Simulation summary

amorphous In-Zn oxide (In:Zn = 2:1), Zn atom (bonded to 4 O; 3.82 Å from the defect) at an O vacancy holding one H (charge +1; as H on metal; the missing O was bonded to 1 In and 2 Zn; nearest metals Zn at 1.9 Å, In at 1.9 Å, Zn at 2.4 Å, In at 3.4 Å and In at 3.5 Å)
functional: LAK on r2SCAN geometries
remark: such values missed their lab check; a learned potential made the glass
⁶⁷Zn quadrupole coupling C_Q (eQV_zz/h): -22.6 MHz

amorphous ternary oxide containing indium and zinc in a mole ratio of 1 to 2, Zn atom (bonded to 4 O at 1.96 to 2.05 Å), pristine, quenched model 5
functional: r2SCAN with semicore states
remark: such values missed their lab check; a learned potential made the glass
⁶⁷Zn quadrupole coupling C_Q (eQV_zz/h): -18.4 MHz

amorphous ternary oxide containing indium and zinc in a mole ratio of 5 to 1, Zn atom (bonded to 5 O at 1.97 to 2.24 Å), pristine, quenched model 7
functional: r2SCAN with semicore states
remark: such values missed their lab check; a learned potential made the glass
⁶⁷Zn quadrupole coupling C_Q (eQV_zz/h): -17.7 MHz

amorphous ternary oxide containing gallium and zinc in a mole ratio of 2 to 1, Zn atom (bonded to 4 O at 1.97 to 1.98 Å), pristine, quenched model 8
functional: r2SCAN with semicore states
remark: such values missed their lab check; a learned potential made the glass
⁶⁷Zn quadrupole coupling C_Q (eQV_zz/h): -10.4 MHz

amorphous ternary oxide containing indium and zinc in a mole ratio of 1 to 5, Zn atom (bonded to 5 O; 3.66 Å from the defect) at an O vacancy (charge 0; the missing O was bonded to 1 In and 3 Zn; nearest metals In at 2.1 Å, Zn at 2.2 Å, Zn at 2.5 Å, Zn at 2.7 Å and Zn at 3.1 Å)
functional: DFT-r2SCAN
remark: such values missed their lab check; a learned potential made the glass; it may ionize in a larger cell
⁶⁷Zn quadrupole coupling C_Q (eQV_zz/h): -21.1 MHz
quadrupolar asymmetry parameter ηQ: 0.59

amorphous indium gallium zinc oxide with an atomic ratio of In:Ga:Zn = 2:3:1, Zn atom (bonded to 5 O at 1.86 to 2.22 Å), pristine, quenched model 7
functional: LAK on r2SCAN geometries
remark: such values missed their lab check; a learned potential made the glass
⁶⁷Zn quadrupole coupling C_Q (eQV_zz/h): -31.8 MHz

amorphous ternary oxide containing gallium and zinc in a mole ratio of 1 to 5, Zn atom (bonded to 4 O; 3.85 Å from the defect) at an O vacancy (charge 0; the missing O was bonded to 1 Ga and 2 Zn; nearest metals Ga at 1.5 Å, Zn at 1.5 Å, Zn at 1.8 Å, Ga at 3.1 Å and Zn at 3.2 Å)
functional: HSE06 on r2SCAN geometries
remark: such values missed their lab check; a learned potential made the glass
⁶⁷Zn quadrupole coupling C_Q (eQV_zz/h): 24.4 MHz

InGaZnO₄ quenched into the amorphous state at 270 K ps⁻¹, Zn atom (bonded to 4 O; to 3 O without the defect; 3.43 Å from the defect) at an O vacancy with one H 4.0 Å away (charge -1; as H on metal; the missing O was bonded to 2 In and 1 Ga; the metals nearest to the vacant site are Zn at 1.7 Å, In at 2.0 Å, In at 2.5 Å, Zn at 3.0 Å and Ga at 3.5 Å)
functional: DFT-r2SCAN
remark: such values missed their lab check; a learned potential made the glass; it may ionize in a larger cell; metals trap two of the electrons, and in HSE06 such forms are almost never as stable as charge +1
⁶⁷Zn quadrupole coupling C_Q (eQV_zz/h): -24.1 MHz
quadrupolar asymmetry parameter ηQ: 0.75

amorphous indium gallium zinc oxide with an atomic ratio of In:Ga:Zn = 1:3:2, Zn atom (bonded to 4 O; 3.67 Å from the defect) at interstitial H (charge -1; as H on metal; nearest metals Zn at 1.7 Å, Zn at 1.7 Å, Ga at 2.6 Å, Ga at 3.0 Å and Zn at 3.6 Å)
functional: LAK on r2SCAN geometries
remark: such values missed their lab check; a learned potential made the glass; usually not the lowest form at this charge
⁶⁷Zn quadrupole coupling C_Q (eQV_zz/h): 25.0 MHz

amorphous ternary oxide containing gallium and zinc in a mole ratio of 1 to 2, Zn atom (bonded to 4 O; to 3 O without the defect; 3.29 Å from the defect) at an O vacancy (charge +2; the missing O was bonded to 3 Zn; nearest metals Zn at 2.1 Å, Zn at 2.7 Å, Zn at 2.7 Å, Ga at 3.2 Å and Zn at 3.3 Å)
functional: HSE06 on r2SCAN geometries
remark: such values missed their lab check; a learned potential made the glass; includes a lasting rearrangement of the glass
⁶⁷Zn quadrupole coupling C_Q (eQV_zz/h): 30.3 MHz

amorphous indium gallium zinc oxide with an atomic ratio of In:Ga:Zn = 2:1:3, Zn atom (bonded to 4 O; 3.22 Å from the defect) at interstitial H (charge +1; as a hydroxyl; nearest metals Zn at 2.4 Å, Zn at 2.5 Å, Zn at 2.6 Å, Ga at 2.9 Å and Zn at 3.2 Å)
functional: LAK on r2SCAN geometries
remark: such values missed their lab check; a learned potential made the glass; includes a lasting rearrangement of the glass
⁶⁷Zn quadrupole coupling C_Q (eQV_zz/h): 19.8 MHz

amorphous indium gallium zinc oxide with an atomic ratio of In:Ga:Zn = 1:3:6, Zn atom (bonded to 4 O; 2.34 Å from the defect) at interstitial H (charge +1; as a hydroxyl; nearest metals Zn at 2.3 Å, Zn at 2.4 Å, Zn at 2.5 Å, Zn at 2.6 Å and In at 2.8 Å)
functional: HSE06 on r2SCAN geometries
remark: such values missed their lab check; a learned potential made the glass; includes a lasting rearrangement of the glass
⁶⁷Zn quadrupole coupling C_Q (eQV_zz/h): 19.1 MHz

amorphous In-Zn oxide (In:Zn = 1:1), Zn atom (bonded to 4 O; 3.82 Å from the defect) at an O vacancy (charge 0; the missing O was bonded to 4 In; nearest metals In at 1.4 Å, In at 2.0 Å, In at 2.4 Å, In at 2.5 Å and Zn at 3.3 Å)
functional: LAK on r2SCAN geometries
remark: such values missed their lab check; a learned potential made the glass
⁶⁷Zn quadrupole coupling C_Q (eQV_zz/h): -17.9 MHz

amorphous In-Ga-Zn oxide (In:Ga:Zn = 3:1:1), Zn atom (bonded to 4 O; 2.98 Å from the defect) at an O vacancy with one H 3.6 Å away (charge -1; as H on metal; the missing O was bonded to 2 In and 1 Zn; the metals nearest to the vacant site are In at 1.6 Å, In at 2.1 Å, In at 2.2 Å, Zn at 2.6 Å and Zn at 3.1 Å)
functional: HSE06 on r2SCAN geometries
remark: such values missed their lab check; a learned potential made the glass; it may ionize in a larger cell; metals trap two of the electrons, and in HSE06 such forms are almost never as stable as charge +1
⁶⁷Zn quadrupole coupling C_Q (eQV_zz/h): 21.3 MHz

amorphous ternary oxide containing gallium and zinc in a mole ratio of 1 to 1, Zn atom (bonded to 4 O; 3.24 Å from the defect) at an O vacancy holding one H (charge -1; as H on metal; the missing O was bonded to 1 Ga and 3 Zn; nearest metals Ga at 1.8 Å, Zn at 2.6 Å, Zn at 2.6 Å, Zn at 2.7 Å and Ga at 2.8 Å)
functional: HSE06 on r2SCAN geometries
remark: such values missed their lab check; a learned potential made the glass; metals trap two of the electrons; includes a lasting rearrangement of the glass; the sign means little, as η is near 1
⁶⁷Zn quadrupole coupling C_Q (eQV_zz/h): -16.1 MHz

amorphous ternary oxide containing indium and zinc in a mole ratio of 1 to 3, Zn atom (bonded to 4 O; 2.64 Å from the defect) at interstitial H (charge -1; as a hydroxyl; nearest metals Zn at 2.5 Å, Zn at 2.6 Å, Zn at 2.7 Å, Zn at 2.7 Å and Zn at 2.8 Å)
functional: LAK on r2SCAN geometries
remark: such values missed their lab check; a learned potential made the glass; it may ionize in a larger cell; metals trap two of the electrons, and in HSE06 such forms are almost never as stable as charge +1; includes a lasting rearrangement of the glass
⁶⁷Zn quadrupole coupling C_Q (eQV_zz/h): 15.1 MHz

amorphous indium gallium zinc oxide with an atomic ratio of In:Ga:Zn = 3:2:1, Zn atom (bonded to 4 O; 3.76 Å from the defect) at interstitial H (charge -1; as H on metal; nearest metals Ga at 1.6 Å, In at 2.3 Å, Zn at 2.7 Å, In at 2.8 Å and In at 3.3 Å)
functional: LAK on r2SCAN geometries
remark: such values missed their lab check; a learned potential made the glass; usually not the lowest form at this charge
⁶⁷Zn quadrupole coupling C_Q (eQV_zz/h): 46.7 MHz

amorphous In-Ga-Zn oxide (In:Ga:Zn = 5:1:3), Zn atom (bonded to 5 O; 3.41 Å from the defect) at interstitial H (charge +1; as a hydroxyl; nearest metals Ga at 2.5 Å, In at 2.6 Å, In at 2.6 Å, In at 2.9 Å and In at 3.1 Å)
functional: LAK on r2SCAN geometries
remark: such values missed their lab check; a learned potential made the glass
⁶⁷Zn quadrupole coupling C_Q (eQV_zz/h): -14.0 MHz

amorphous indium gallium zinc oxide with an atomic ratio of In:Ga:Zn = 5:1:6, Zn atom (bonded to 5 O; 3.63 Å from the defect) at an O vacancy holding one H (charge -1; as H on metal; the missing O was bonded to 1 In, 1 Ga and 2 Zn; nearest metals Ga at 1.5 Å, Zn at 1.9 Å, In at 2.0 Å, Zn at 2.7 Å and Zn at 2.8 Å)
functional: DFT-r2SCAN
remark: such values missed their lab check; a learned potential made the glass; it may ionize in a larger cell; metals trap two of the electrons, and in HSE06 such forms are almost never as stable as charge +1; the sign means little, as η is near 1
⁶⁷Zn quadrupole coupling C_Q (eQV_zz/h): 8.2 MHz
quadrupolar asymmetry parameter ηQ: 0.97

amorphous indium gallium zinc oxide with an atomic ratio of In:Ga:Zn = 1:1:2, Zn atom (bonded to 4 O; to 5 O without the defect; 2.56 Å from the defect) at an O vacancy holding two H (charge 0; as two H on metals; the missing O was bonded to 2 In and 2 Zn; nearest metals Zn at 1.8 Å, In at 2.2 Å, In at 2.4 Å, Zn at 2.6 Å and Ga at 3.3 Å)
functional: DFT-r2SCAN
remark: such values missed their lab check; a learned potential made the glass
⁶⁷Zn quadrupole coupling C_Q (eQV_zz/h): 19.8 MHz
quadrupolar asymmetry parameter ηQ: 0.62

amorphous indium gallium zinc oxide with an atomic ratio of In:Ga:Zn = 1:2:1, Zn atom (bonded to 4 O; 2.57 Å from the defect) at an O vacancy holding two H (charge +2; as one H on metal and a hydroxyl; the missing O was bonded to 2 Ga and 1 Zn; nearest metals Ga at 1.6 Å, Zn at 2.7 Å, Ga at 2.8 Å, Ga at 2.8 Å and Ga at 3.1 Å)
functional: HSE06 on r2SCAN geometries
remark: such values missed their lab check; a learned potential made the glass
⁶⁷Zn quadrupole coupling C_Q (eQV_zz/h): -23.1 MHz

amorphous indium gallium zinc oxide with an atomic ratio of In:Ga:Zn = 2:1:2, Zn atom (bonded to 4 O at 1.93 to 2.02 Å), pristine, quenched model 6
functional: LAK on r2SCAN geometries
remark: such values missed their lab check; a learned potential made the glass
⁶⁷Zn quadrupole coupling C_Q (eQV_zz/h): 16.8 MHz

amorphous In-Ga-Zn oxide (In:Ga:Zn = 10:1:1), Zn atom (bonded to 4 O and 1 H; to 4 O without the defect; 2.19 Å from the defect) at interstitial H (charge -1; as H on metal; nearest metals In at 1.7 Å, Zn at 2.2 Å, Ga at 3.0 Å, In at 3.1 Å and In at 3.5 Å)
functional: DFT-r2SCAN
remark: such values missed their lab check; a learned potential made the glass; usually not the lowest form at this charge; includes a lasting rearrangement of the glass
⁶⁷Zn quadrupole coupling C_Q (eQV_zz/h): -16.7 MHz
quadrupolar asymmetry parameter ηQ: 0.82